Computed values

Compound, Method, Remark, Result
melt-quenched amorphous Ge39As22Se39, r2SCAN+rVV10, a learned potential made the glass, density (d) 4.751 g/cc; Young's modulus 30.6 GPa; mean coordination 3.01; average bond length d_avg 2.456 Å; formation energy -0.0624 eV per atom
melt-quenched amorphous (Ta2O5)0.613(SiO2)0.387, r2SCAN+rVV10, a learned potential made the glass, density (d) 6.187 g/cc; Young's modulus 85.8 GPa; average cation coordination 5.15; average bond length d_avg 1.882 Å; formation energy -3.00 eV per atom
melt-quenched amorphous (La2O3)0.86(Sc2O3)0.14, r2SCAN+rVV10, a learned potential made the glass, density (d) 5.996 g/cc; Young's modulus 80.5 GPa; average cation coordination 6.30; average bond length d_avg 2.411 Å; formation energy -3.66 eV per atom
a-Co82Ta18, DFT (r2SCAN), a learned potential made the glass, density (d) 11.10 g/cc; mean coordination 12.6; average bond length d_avg 2.589 Å; formation energy 0.0605 eV per atom
amorphous Fe70B25Nb5, DFT (r2SCAN), a learned potential made the glass, density (d) 7.368 g/cc; mean coordination 12.1; average bond length d_avg 2.465 Å; formation energy -0.0120 eV per atom
amorphous Si36Al35Hf29 oxynitride with 20% N, r2SCAN+rVV10, a learned potential made the glass, density (d) 4.977 g/cc; Young's modulus 134 GPa; average cation coordination 4.75; average bond length d_avg 1.886 Å; formation energy -2.83 eV per atom
melt-quenched amorphous (Al2O3)0.286(HfO2)0.496(Y2O3)0.218, r2SCAN+rVV10, a learned potential made the glass, density (d) 6.079 g/cc; Young's modulus 130 GPa; average cation coordination 5.68; average bond length d_avg 2.084 Å; formation energy -3.59 eV per atom
melt-quenched amorphous Si0.75La0.25O0.463N0.941, r2SCAN+rVV10, a learned potential made the glass, density (d) 4.101 g/cc; Young's modulus 146 GPa; average cation coordination 4.77; average bond length d_avg 2.049 Å; formation energy -1.88 eV per atom
amorphous Y55Si38Al7 oxynitride with 40% N, r2SCAN+rVV10, a learned potential made the glass, density (d) 4.308 g/cc; Young's modulus 120 GPa; average cation coordination 5.21; average bond length d_avg 2.125 Å; formation energy -2.69 eV per atom
amorphous In68Si19Ga13 oxide, r2SCAN+rVV10, a learned potential made the glass, density (d) 5.907 g/cc; Young's modulus 103 GPa; average cation coordination 5.19; average bond length d_avg 2.048 Å; formation energy -2.06 eV per atom
melt-quenched amorphous Si0.83La0.17O0.23N1.123, r2SCAN+rVV10, a learned potential made the glass, density (d) 3.794 g/cc; Young's modulus 182 GPa; average cation coordination 4.51; average bond length d_avg 1.967 Å; formation energy -1.54 eV per atom
melt-quenched amorphous Sb30Te24Se46, r2SCAN+rVV10, a learned potential made the glass, density (d) 5.358 g/cc; Young's modulus 19.6 GPa; average bond length d_avg 2.692 Å; formation energy -0.0938 eV per atom
melt-quenched amorphous (ZrO2)0.421(HfO2)0.409(La2O3)0.17, r2SCAN+rVV10, a learned potential made the glass, density (d) 6.911 g/cc; Young's modulus 118 GPa; average cation coordination 6.50; average bond length d_avg 2.236 Å; formation energy -3.72 eV per atom
melt-quenched amorphous (HfO2)0.64(SiO2)0.36, r2SCAN+rVV10, a learned potential made the glass, density (d) 6.791 g/cc; Young's modulus 112 GPa; average cation coordination 5.43; average bond length d_avg 1.977 Å; formation energy -3.41 eV per atom
melt-quenched amorphous (HfO2)0.93(Ta2O5)0.07, r2SCAN+rVV10, a learned potential made the glass, density (d) 9.252 g/cc; Young's modulus 134 GPa; average cation coordination 6.42; average bond length d_avg 2.097 Å; formation energy -3.62 eV per atom
amorphous Fe71Nb17B12, DFT (r2SCAN), a learned potential made the glass, density (d) 7.748 g/cc; mean coordination 12.3; average bond length d_avg 2.590 Å; formation energy 0.0837 eV per atom
melt-quenched amorphous Si0.69Mg0.19Ta0.12O1.36N0.34, a learned potential, -, mass per unit volume 3.323 g/cc; atomic density (N) 74.81 atoms/nm³; mean coordination of the cations 4.273
amorphous As29Si12Ge10Se49, r2SCAN+rVV10, a learned potential made the glass, density (d) 4.073 g/cc; Young's modulus 17.6 GPa; mean coordination 2.73; average bond length d_avg 2.390 Å; formation energy -0.163 eV per atom
melt-quenched amorphous (HfO2)0.545(Al2O3)0.162(La2O3)0.136(ZrO2)0.156, r2SCAN+rVV10, a learned potential made the glass, density (d) 6.942 g/cc; Young's modulus 128 GPa; average cation coordination 6.03; average bond length d_avg 2.157 Å; formation energy -3.63 eV per atom
amorphous As5Te78S17, r2SCAN+rVV10, a learned potential made the glass, density (d) 5.324 g/cc; Young's modulus 20.3 GPa; mean coordination 2.28; average bond length d_avg 2.719 Å; formation energy 0.115 eV per atom
a-W50Ca42B8, DFT (r2SCAN), a learned potential made the glass, density (d) 6.906 g/cc; mean coordination 11.8; average bond length d_avg 3.230 Å; formation energy 0.448 eV per atom
melt-quenched amorphous (HfO2)0.895(Ta2O5)0.066(Al2O3)0.039, r2SCAN+rVV10, a learned potential made the glass, density (d) 9.017 g/cc; Young's modulus 147 GPa; average cation coordination 6.24; average bond length d_avg 2.074 Å; formation energy -3.59 eV per atom
a-Fe51Co31B18, DFT (r2SCAN), a learned potential made the glass, density (d) 7.732 g/cc; mean coordination 12.2; average bond length d_avg 2.460 Å; formation energy 0.0215 eV per atom
melt-quenched amorphous Ge5Si28Te21Se46, r2SCAN+rVV10, a learned potential made the glass, density (d) 3.739 g/cc; Young's modulus 13.2 GPa; mean coordination 2.66; average bond length d_avg 2.388 Å; formation energy -0.250 eV per atom